Crystal  Symmetry  Case  Theory  Remark  ²⁵Mg isotropic hyperfine coupling constant [MHz]  ²⁵Mg axial hyperfine parameter b (A∥ = a + 2b) [MHz]
cubic magnesium oxide (MgO)  Fm-3m, cubic  Hf_Mg, charge +1, spin 1/2, about D4h symmetry, nucleus: Mg with 6 O at 2.08 to 2.14 Å, 3.02 Å from the atom with the most spin, mean of 4 alike  r2SCAN on HSE06 geometries  the isotropic part lacks core polarization  0.63  -0.17
wurtzite AlN  P63mc  Mg on Al's site next to Mg on Al's site, charge -1, spin 1/2, about Cs symmetry, nucleus: Mg with 4 N at 2.00 to 2.07 Å, part of the defect, 2.07 Å from the atom with the most spin  HSE  the isotropic part lacks core polarization  4.60  -1.21